Simulation summary

- Ti2AlN [P63/mmc], Cr migration by the vacancy mechanism, on Al's site, paired with a vacancy of Al: r2SCAN Bader charge of Cr (in the lowest state) -0.69 e, magnetic moment of Cr (in the lowest state) 3.25 μB, relaxation volume (in the lowest state) 0.8 Å³, shortest Cr-Ti distance (in the lowest state) 2.83 Å, shortest Cr-Al distance (in the lowest state) 2.92 Å
- Pd2Si [P-62m], Cr on Si's site, the lowest of the inequivalent sites: r2SCAN Bader charge of Cr 0.90 e, magnetic moment of Cr 3.64 μB, relaxation volume 5.7 Å³, shortest Cr-Pd distance 2.54 Å, shortest Cr-Si distance 3.08 Å
- purple plague (AuAl2) [Fm-3m], Cr diffusing by the vacancy mechanism, replacing aluminum, with an aluminum-site vacancy as its partner: r2SCAN Bader charge of Cr (at the transition state) 0.62 e, magnetic moment of Cr (at the transition state) 3.79 μB, relaxation volume (at the transition state) 4.5 Å³, shortest Cr-Au distance (at the transition state) 2.60 Å, shortest Cr-Al distance (at the transition state) 2.63 Å
- tantalum hemicarbide (Ta2C) [P-3m1], Cr interstitial migration: r2SCAN Bader charge of Cr (in the lowest state) -0.95 e, magnetic moment of Cr (in the lowest state) 0 μB, relaxation volume (in the lowest state) 15.6 Å³, shortest Cr-Ta distance (in the lowest state) 2.35 Å, shortest Cr-C distance (in the lowest state) 2.41 Å